Relaxed structures from a DFT study of As on Si's site at the perfect 60° dislocation in Si (Fd-3m)

They can include metastable forms and reference structures, such as a clean host or a free molecule. Learned potentials proposed many of the starting structures, and made any amorphous part.

The defect in the dipole's cell (AsSi575, charge +1), relaxed in r2SCAN:
576
Lattice="18.2425 -18.9558 -1.0481 21.6862 18.9558 0.6063 0 0 15.3992" pbc="T T T"
Si 23.823 -0.403 -0.181
Si 25.962 0.441 -0.193
Si 17.627 -2.763 -0.061
Si 19.821 -16.199 0.008
Si 22.107 -15.401 0.021
Si 22.259 -5.926 0.049
Si 15.477 -3.598 0.006
Si 22.106 -3.561 -0.034
Si 24.314 -2.74 -0.014
Si 15.481 -15.432 0.064
Si 15.636 -13.081 0.133
Si 22.272 -13.033 0.07
Si 17.841 -12.25 0.087
Si 24.546 -12.27 0.111
Si 17.889 -9.891 0.105
Si 24.592 -9.875 0.108
Si 20.1 -9.086 0.081
Si 13.5 -6.833 0.144
Si 20.048 -6.723 0.05
Si 26.841 -6.648 0.122
Si 15.641 -5.951 0.086
Si 29.094 -3.303 0.14
Si 11.299 -3.179 0.142
Si 13.54 -9.151 0.173
Si 26.849 -9.074 0.167
Si 29.093 -5.756 0.185
Si 11.341 -9.881 0.341
Si 31.535 -2.632 0.349
Si 10.892 -0.931 0.33
Si 32.228 -0.323 0.444
Si 9.129 -6.142 0.481
Si 38.794 -0.421 0.51
Si 34.502 0.398 0.514
Si 6.914 -6.783 0.603
Si 9.144 -3.856 0.586
Si 34.948 2.733 0.727
Si 4.991 -2.746 0.754
Si 30.794 3.842 0.894
Si 33.025 6.769 0.878
Si 5.434 -0.41 0.967
Si 7.71 0.31 1.037
Si 1.145 0.414 0.972
Si 30.811 6.128 1
Si 8.399 2.619 1.132
Si 28.6 9.868 1.139
Si 29.045 0.916 1.151
Si 28.64 3.164 1.339
Si 10.84 3.288 1.341
Si 10.837 5.742 1.296
Si 26.443 6.817 1.337
Si 13.079 9.058 1.314
Si 26.401 9.134 1.307
Si 24.309 13.068 1.348
Si 17.654 5.909 1.432
Si 24.304 5.93 1.395
Si 13.089 6.633 1.359
Si 19.884 6.64 1.43
As 19.837 9.071 1.398
Si 15.332 9.868 1.373
Si 22.111 9.894 1.378
Si 15.382 12.262 1.37
Si 22.092 12.255 1.394
Si 17.654 13.028 1.411
Si 24.456 15.422 1.416
Si 15.622 2.726 1.495
Si 22.313 2.744 1.543
Si 17.836 3.539 1.516
Si 24.462 3.578 1.475
Si 17.83 15.397 1.46
Si 20.117 16.191 1.473
Si 13.976 -0.456 1.674
Si 20.539 -0.415 1.727
Si 16.116 0.388 1.663
Si 22.716 0.401 1.736
Si 27.185 -0.293 1.756
Si 18.756 -15.398 1.945
Si 18.756 -3.569 1.88
Si 25.543 -3.498 1.944
Si 14.378 -2.807 1.926
Si 20.94 -2.763 1.869
Si 16.52 -16.236 1.968
Si 18.928 -13.038 2.001
Si 21.167 -12.237 1.996
Si 21.218 -9.87 2.006
Si 16.795 -9.098 2.036
Si 23.457 -9.08 2.023
Si 16.737 -6.745 2.011
Si 23.419 -6.701 1.985
Si 18.922 -5.93 1.967
Si 25.653 -5.883 2.023
Si 12.365 -3.906 2.046
Si 27.784 -2.607 2.001
Si 14.576 -12.262 2.066
Si 14.611 -9.925 2.094
Si 27.971 -9.922 2.111
Si 30.225 -6.618 2.135
Si 12.436 -6.189 2.122
Si 32.514 -5.877 2.245
Si 10.238 -9.163 2.304
Si 32.636 -3.491 2.281
Si 34.984 -2.759 2.347
Si 31.168 0.713 2.265
Si 10.231 -6.862 2.366
Si 35.499 -0.429 2.435
Si 8.126 -2.95 2.546
Si 37.769 0.382 2.454
Si 5.867 -5.961 2.551
Si 5.939 -3.635 2.648
Si 33.955 3.614 2.669
Si 10.846 -0.898 2.775
Si 31.752 2.937 2.761
Si 34.056 5.944 2.774
Si 2.189 -0.395 2.897
Si 4.479 0.406 2.936
Si 8.568 -0.669 2.958
Si 4.952 2.744 2.993
Si 29.718 6.828 2.975
Si 29.698 9.131 3.036
Si 7.299 3.465 3.059
Si 7.418 5.856 3.092
Si 27.553 6.048 3.243
Si 9.707 6.598 3.197
Si 11.959 9.904 3.221
Si 25.312 9.94 3.221
Si 12.147 2.622 3.322
Si 14.278 5.873 3.306
Si 23.2 6.719 3.319
Si 16.464 9.061 3.302
Si 23.141 9.071 3.313
Si 18.776 12.248 3.328
Si 25.346 12.265 3.261
Si 21.019 13.036 3.337
Si 25.561 2.795 3.419
Si 14.395 3.491 3.385
Si 21.175 3.549 3.447
Si 27.647 3.723 3.371
Si 21.017 5.913 3.38
Si 16.514 6.684 3.353
Si 18.691 9.881 3.377
Si 21.19 15.398 3.388
Si 23.435 16.223 3.371
Si 12.69 0.304 3.502
Si 18.992 2.744 3.466
Si 17.221 -0.425 3.631
Si 19.386 0.396 3.624
Si 23.927 -0.392 3.684
Si 26.094 0.486 3.684
Si 22.109 -3.555 3.816
Si 17.635 -2.769 3.795
Si 24.325 -2.74 3.839
Si 19.821 -16.196 3.858
Si 15.465 -15.432 3.9
Si 22.104 -15.394 3.87
Si 22.271 -13.028 3.919
Si 17.84 -12.252 3.935
Si 20.1 -9.085 3.929
Si 20.05 -6.72 3.897
Si 15.64 -5.957 3.941
Si 22.263 -5.923 3.897
Si 15.488 -3.603 3.851
Si 11.221 -2.999 3.856
Si 15.629 -13.077 3.971
Si 24.544 -12.266 3.958
Si 17.888 -9.891 3.954
Si 24.592 -9.874 3.956
Si 26.847 -9.075 4.016
Si 13.512 -6.873 4.049
Si 26.838 -6.65 3.97
Si 29.087 -5.761 4.031
Si 29.079 -3.311 3.981
Si 13.543 -9.183 4.053
Si 11.337 -9.906 4.196
Si 31.502 -2.638 4.188
Si 32.057 -0.302 4.206
Si 9.137 -6.096 4.318
Si 34.402 0.409 4.323
Si 6.923 -6.756 4.445
Si 9.136 -3.798 4.41
Si 38.805 -0.428 4.365
Si 5.017 -2.746 4.621
Si 34.923 2.734 4.56
Si 33.015 6.742 4.736
Si 1.133 0.419 4.816
Si 30.802 3.784 4.77
Si 5.536 -0.421 4.858
Si 30.802 6.082 4.862
Si 7.88 0.289 4.975
Si 8.432 2.626 4.993
Si 28.599 9.892 4.982
Si 10.844 5.747 5.15
Si 26.427 6.858 5.131
Si 26.392 9.168 5.127
Si 10.856 3.297 5.2
Si 24.301 5.938 5.244
Si 13.095 6.635 5.212
Si 13.087 9.06 5.163
Si 15.343 9.863 5.23
Si 22.053 9.884 5.236
Si 15.389 12.255 5.222
Si 24.312 13.068 5.212
Si 15.609 2.721 5.344
Si 28.717 2.984 5.325
Si 24.45 3.584 5.33
Si 17.669 5.901 5.289
Si 19.881 6.698 5.292
Si 19.85 9.061 5.265
Si 22.102 12.244 5.252
Si 17.661 13.014 5.266
Si 17.835 15.383 5.309
Si 24.474 15.422 5.281
Si 20.117 16.186 5.324
Si 22.304 2.751 5.388
Si 17.825 3.534 5.368
Si 13.842 -0.505 5.497
Si 16.009 0.373 5.498
Si 20.551 -0.416 5.559
Si 22.714 0.407 5.551
Si 18.761 -3.573 5.734
Si 20.944 -2.764 5.72
Si 27.247 -0.32 5.679
Si 16.505 -16.233 5.81
Si 18.749 -15.402 5.793
Si 21.164 -12.241 5.847
Si 23.415 -6.705 5.836
Si 18.93 -5.931 5.818
Si 12.292 -3.739 5.809
Si 25.54 -3.508 5.797
Si 14.378 -2.813 5.763
Si 18.924 -13.041 5.851
Si 14.593 -12.276 5.922
Si 21.216 -9.873 5.856
Si 16.8 -9.096 5.887
Si 23.455 -9.085 5.873
Si 16.746 -6.742 5.862
Si 12.387 -6.064 5.938
Si 25.65 -5.891 5.876
Si 27.787 -2.639 5.859
Si 14.628 -9.95 5.955
Si 27.975 -9.917 5.96
Si 30.227 -6.612 5.984
Si 10.239 -9.145 6.144
Si 32.515 -5.869 6.089
Si 32.638 -3.478 6.121
Si 10.221 -6.842 6.205
Si 34.984 -2.757 6.187
Si 35.461 -0.419 6.244
Si 31.369 0.655 6.223
Si 37.749 0.385 6.284
Si 5.884 -5.956 6.407
Si 8.187 -2.95 6.419
Si 29.091 0.883 6.406
Si 5.983 -3.626 6.512
Si 33.999 3.622 6.534
Si 31.813 2.937 6.634
Si 34.073 5.948 6.63
Si 2.169 -0.391 6.727
Si 4.439 0.418 6.746
Si 4.951 2.749 6.835
Si 29.708 6.849 6.814
Si 8.77 -0.726 6.916
Si 7.299 3.48 6.9
Si 7.417 5.867 6.938
Si 29.699 9.149 6.875
Si 9.707 6.605 7.046
Si 27.573 3.892 7.134
Si 27.503 6.175 7.059
Si 23.147 9.082 7.15
Si 11.963 9.908 7.07
Si 25.328 9.913 7.086
Si 25.365 12.25 7.116
Si 12.15 2.591 7.181
Si 14.391 3.481 7.238
Si 14.279 5.866 7.159
Si 21.018 5.91 7.218
Si 16.513 6.684 7.198
Si 23.201 6.729 7.171
Si 16.478 9.063 7.16
Si 18.712 9.86 7.178
Si 18.772 12.226 7.186
Si 21.009 13.03 7.183
Si 21.183 15.39 7.237
Si 23.419 16.227 7.213
Si 18.996 2.743 7.314
Si 25.562 2.792 7.256
Si 21.179 3.55 7.302
Si 17.22 -0.422 7.446
Si 12.752 0.277 7.425
Si 23.823 -0.403 7.519
Si 19.396 0.396 7.454
Si 25.961 0.442 7.507
Si 17.627 -2.764 7.639
Si 19.821 -16.199 7.707
Si 22.107 -15.401 7.72
Si 20.048 -6.723 7.75
Si 22.259 -5.927 7.748
Si 15.477 -3.599 7.706
Si 22.106 -3.561 7.666
Si 24.314 -2.74 7.686
Si 15.481 -15.433 7.764
Si 15.635 -13.082 7.833
Si 22.273 -13.033 7.77
Si 17.841 -12.25 7.787
Si 24.547 -12.27 7.81
Si 17.889 -9.891 7.805
Si 24.594 -9.875 7.807
Si 20.1 -9.086 7.781
Si 13.499 -6.833 7.843
Si 26.842 -6.648 7.822
Si 15.641 -5.951 7.785
Si 29.095 -3.303 7.84
Si 11.299 -3.179 7.841
Si 13.539 -9.151 7.873
Si 26.851 -9.074 7.867
Si 29.095 -5.757 7.885
Si 11.339 -9.881 8.04
Si 31.536 -2.633 8.048
Si 10.892 -0.931 8.03
Si 32.228 -0.324 8.143
Si 9.129 -6.142 8.18
Si 38.794 -0.423 8.209
Si 34.503 0.395 8.213
Si 6.914 -6.783 8.302
Si 9.144 -3.856 8.286
Si 34.948 2.731 8.426
Si 4.992 -2.745 8.454
Si 30.794 3.843 8.594
Si 33.024 6.769 8.577
Si 5.435 -0.409 8.667
Si 7.71 0.31 8.737
Si 1.145 0.414 8.671
Si 30.81 6.128 8.699
Si 8.399 2.62 8.832
Si 28.598 9.868 8.839
Si 29.045 0.916 8.851
Si 28.639 3.164 9.038
Si 10.841 3.288 9.041
Si 10.839 5.742 8.995
Si 26.439 6.818 9.036
Si 13.085 9.059 9.014
Si 26.399 9.136 9.007
Si 24.304 13.071 9.047
Si 17.675 5.907 9.132
Si 24.299 5.933 9.095
Si 13.091 6.633 9.059
Si 19.886 6.706 9.13
Si 19.84 9.069 9.099
Si 15.34 9.863 9.073
Si 22.048 9.88 9.075
Si 22.099 12.239 9.094
Si 15.389 12.257 9.07
Si 17.662 13.022 9.11
Si 24.458 15.422 9.116
Si 15.62 2.722 9.195
Si 22.311 2.745 9.243
Si 17.828 3.542 9.215
Si 24.46 3.581 9.174
Si 17.831 15.39 9.16
Si 20.116 16.19 9.173
Si 13.974 -0.46 9.374
Si 20.539 -0.416 9.427
Si 16.113 0.385 9.363
Si 22.715 0.403 9.435
Si 27.184 -0.293 9.455
Si 18.756 -15.399 9.644
Si 18.756 -3.57 9.58
Si 25.543 -3.497 9.643
Si 14.376 -2.81 9.626
Si 20.94 -2.763 9.569
Si 16.52 -16.237 9.668
Si 18.928 -13.038 9.701
Si 21.167 -12.238 9.695
Si 21.219 -9.87 9.705
Si 16.794 -9.099 9.735
Si 23.457 -9.08 9.722
Si 16.737 -6.745 9.711
Si 23.419 -6.701 9.685
Si 18.921 -5.93 9.667
Si 25.653 -5.883 9.723
Si 12.364 -3.908 9.746
Si 27.784 -2.607 9.7
Si 14.575 -12.262 9.766
Si 14.61 -9.926 9.794
Si 27.974 -9.922 9.811
Si 30.227 -6.619 9.835
Si 12.435 -6.19 9.821
Si 32.516 -5.879 9.941
Si 10.236 -9.163 10.004
Si 32.638 -3.493 9.981
Si 34.985 -2.763 10.045
Si 31.168 0.713 9.964
Si 10.23 -6.863 10.065
Si 35.5 -0.431 10.136
Si 8.126 -2.95 10.245
Si 37.769 0.381 10.153
Si 5.867 -5.961 10.25
Si 5.939 -3.635 10.347
Si 33.955 3.613 10.368
Si 10.846 -0.899 10.475
Si 31.751 2.937 10.46
Si 34.056 5.944 10.473
Si 2.189 -0.396 10.596
Si 4.478 0.407 10.635
Si 8.568 -0.669 10.658
Si 4.952 2.744 10.693
Si 29.717 6.829 10.675
Si 29.697 9.131 10.736
Si 7.299 3.465 10.759
Si 7.418 5.856 10.792
Si 27.552 6.049 10.941
Si 9.707 6.598 10.896
Si 11.962 9.903 10.92
Si 25.311 9.938 10.924
Si 12.148 2.622 11.021
Si 14.283 5.874 11.004
Si 16.517 6.689 11.041
Si 23.192 6.726 11.017
Si 16.48 9.068 11.006
Si 23.141 9.079 10.989
Si 18.715 9.863 11.02
Si 18.775 12.23 11.031
Si 25.347 12.264 10.957
Si 21.014 13.033 11.026
Si 25.56 2.796 11.116
Si 14.394 3.491 11.083
Si 21.174 3.554 11.147
Si 27.646 3.724 11.071
Si 21.01 5.912 11.058
Si 21.19 15.393 11.086
Si 23.434 16.223 11.069
Si 12.69 0.304 11.202
Si 18.992 2.744 11.16
Si 17.221 -0.426 11.33
Si 19.384 0.397 11.323
Si 23.926 -0.391 11.383
Si 26.093 0.487 11.384
Si 22.109 -3.555 11.515
Si 17.635 -2.769 11.495
Si 24.324 -2.739 11.539
Si 19.821 -16.196 11.558
Si 15.465 -15.432 11.6
Si 22.104 -15.394 11.57
Si 22.271 -13.028 11.619
Si 17.84 -12.252 11.634
Si 20.1 -9.085 11.628
Si 20.05 -6.72 11.596
Si 15.64 -5.958 11.641
Si 22.263 -5.923 11.596
Si 15.488 -3.603 11.551
Si 11.221 -2.999 11.555
Si 15.629 -13.077 11.671
Si 24.544 -12.266 11.657
Si 17.888 -9.891 11.653
Si 24.592 -9.874 11.655
Si 26.847 -9.075 11.715
Si 13.512 -6.873 11.748
Si 26.838 -6.65 11.67
Si 29.087 -5.761 11.73
Si 29.079 -3.311 11.681
Si 13.543 -9.183 11.752
Si 11.338 -9.906 11.896
Si 31.502 -2.638 11.887
Si 32.057 -0.302 11.905
Si 9.138 -6.097 12.018
Si 34.402 0.409 12.022
Si 6.924 -6.756 12.144
Si 9.136 -3.798 12.11
Si 38.806 -0.429 12.064
Si 5.017 -2.746 12.32
Si 34.923 2.734 12.259
Si 33.015 6.742 12.435
Si 1.134 0.419 12.515
Si 30.802 3.784 12.469
Si 5.536 -0.421 12.557
Si 30.802 6.082 12.561
Si 7.88 0.289 12.675
Si 8.432 2.626 12.693
Si 28.6 9.892 12.685
Si 10.844 5.747 12.849
Si 26.428 6.858 12.831
Si 26.393 9.168 12.826
Si 10.856 3.296 12.899
Si 24.301 5.939 12.934
Si 13.095 6.635 12.908
Si 13.086 9.059 12.866
Si 19.85 9.062 12.937
Si 15.343 9.863 12.919
Si 22.054 9.884 12.918
Si 22.102 12.244 12.94
Si 15.389 12.255 12.923
Si 24.312 13.068 12.907
Si 15.609 2.721 13.041
Si 28.717 2.984 13.024
Si 24.45 3.584 13.029
Si 17.669 5.901 12.978
Si 19.881 6.698 12.976
Si 17.661 13.015 12.955
Si 17.835 15.383 13.012
Si 24.474 15.422 12.979
Si 20.117 16.186 13.02
Si 22.303 2.753 13.084
Si 17.825 3.534 13.063
Si 13.843 -0.505 13.196
Si 16.009 0.373 13.197
Si 20.551 -0.416 13.257
Si 22.714 0.408 13.252
Si 18.761 -3.572 13.433
Si 20.944 -2.763 13.419
Si 27.247 -0.32 13.378
Si 16.505 -16.232 13.51
Si 18.749 -15.402 13.493
Si 21.164 -12.241 13.547
Si 23.415 -6.705 13.536
Si 18.93 -5.931 13.518
Si 12.292 -3.739 13.509
Si 25.54 -3.508 13.497
Si 14.379 -2.813 13.463
Si 18.923 -13.041 13.551
Si 14.593 -12.276 13.621
Si 21.215 -9.872 13.555
Si 16.8 -9.096 13.586
Si 23.454 -9.085 13.572
Si 16.746 -6.742 13.562
Si 12.387 -6.064 13.637
Si 25.649 -5.891 13.575
Si 27.786 -2.638 13.559
Si 14.629 -9.95 13.654
Si 27.972 -9.917 13.66
Si 30.225 -6.612 13.683
Si 10.241 -9.145 13.844
Si 32.513 -5.867 13.786
Si 32.636 -3.476 13.821
Si 10.221 -6.843 13.904
Si 34.983 -2.754 13.886
Si 35.46 -0.417 13.945
Si 31.369 0.656 13.922
Si 37.749 0.386 13.983
Si 5.885 -5.956 14.106
Si 8.187 -2.95 14.119
Si 29.091 0.883 14.105
Si 5.983 -3.626 14.211
Si 33.999 3.622 14.233
Si 31.813 2.937 14.334
Si 34.073 5.949 14.329
Si 2.169 -0.391 14.427
Si 4.439 0.418 14.445
Si 4.951 2.749 14.535
Si 29.71 6.848 14.514
Si 8.77 -0.726 14.615
Si 7.299 3.48 14.599
Si 7.417 5.867 14.637
Si 29.702 9.148 14.575
Si 9.706 6.605 14.745
Si 27.575 3.892 14.834
Si 27.505 6.174 14.757
Si 23.147 9.073 14.827
Si 11.96 9.909 14.768
Si 18.688 9.883 14.82
Si 25.331 9.915 14.788
Si 25.364 12.251 14.812
Si 12.15 2.591 14.88
Si 14.391 3.481 14.936
Si 14.274 5.865 14.857
Si 21.025 5.912 14.895
Si 16.51 6.679 14.886
Si 23.209 6.723 14.869
Si 16.462 9.057 14.863
Si 18.773 12.247 14.889
Si 21.015 13.033 14.872
Si 21.183 15.394 14.936
Si 23.42 16.227 14.911
Si 18.995 2.743 15.008
Si 25.563 2.791 14.954
Si 21.179 3.546 15.003
Si 17.22 -0.421 15.145
Si 12.753 0.278 15.125
Si 19.397 0.395 15.153
